Simulation summary

formula & space group & system & theory & remark & result \\
\hline
molybdenite (molybdenum(IV) sulfide) & P6_3/mmc & point defect Ni(i) & DD-RSH-CAM & further charges may be stable & E_ZPL (hole capture, initial charge +1) 0.99 eV; lattice reorganization energy λ (h⁺ capture, initial q = +1) 0.85 eV \\
Cu1 O8 P2 Sr2 & C2/m & - & r2SCAN & - & magnetic moment per atom 0.0 Bohr magnetons per atom \\
Ta0.222Cr0.778Si2 & P6_222 & substitutionally disordered alloy & r2SCAN & - & volume per atom 12 A^3/atom \\
Cu1 P1 S3 & R-3 & - & r²SCAN+rVV10 & - & exfoliation energy per unit area 17.8 meV/Å²; energy cost per atom of exfoliating a layer 53 meV per atom; exfoliation energy relative to a lower-energy bulk stacking 18.3 meV/Å²; density of states D(E_F) of the free-standing layer 0.33 per eV per atom; Φ_monolayer 5.93 eV \\
iridium(IV) fluoride (IrF4) & Fdd2 & (110) face, terminated by a half-occupied layer of F over a half-occupied layer of F and F, from the bulk band edges & HSE06 & - & electron affinity χ 7.2 eV \\
B2 Be1 Na2 O5 & C2/c & point defect Li(Be) & r²SCAN with HSE06 band edges & further charges may be stable & (0/−) defect level above the top of the valence band 2.63 eV; (0/−) defect level below the bottom of the conduction band 4.13 eV \\
platinum ditelluride (PtTe2) & P-3m1 & - & r²SCAN+rVV10 & - & Pt–Te nearest-neighbor distance 2.70 Å \\
2H-aluminium nitride & - & (N(i) + Ga(Al)) complex & HSE06 & - & (0/−) defect level above the top of the valence band 2.69 eV; (0/−) defect level below the bottom of the conduction band 2.91 eV; (−/3−) defect level above the top of the valence band 4.98 eV; (−/3−) defect level below the bottom of the conduction band 0.62 eV \\
N2 Pd1 Se1 & Cmcm & (010) face, terminated by 2 N over Se & r²SCAN+rVV10 & - & cleavage energy per unit area 7.4 meV/Å²; mean of the two principal surface stresses (tension positive) 0.0 N/m \\
Mo2 O4 Zn1 & Fd-3m & (111) face, terminated by a half-occupied layer of Mo over Zn & r²SCAN+U & - & E_SS − E_V (filled surface states) 0.17 eV; depth of empty surface states below the conduction band minimum 1.58 eV; mean of the two principal surface stresses (tension positive) -0.9 N/m \\
ordered Hf0.5Zr0.5O2 & Pc & (Sr(Hf) + Sr(Hf)) complex, ordered alloy phase & HSE06 & the host may rearrange around Sr_Hf–Sr_Hf(+1); a lower state of Sr_Hf–Sr_Hf(+1) may be missing; the host may rearrange around Sr_Hf–Sr_Hf(0) & (+/0) defect level above the top of the valence band 0.74 eV; (+/0) defect level below the bottom of the conduction band 4.84 eV \\
S1 Sc2 & P4/nmm & (100) face, terminated by S1 Sc2 over S1 Sc2 & r2SCAN & - & change in distance of the outermost Sc atoms from the slab midplane on relaxation -0.16 Å; change in distance of the outermost S atoms from the slab midplane on relaxation 0.10 Å \\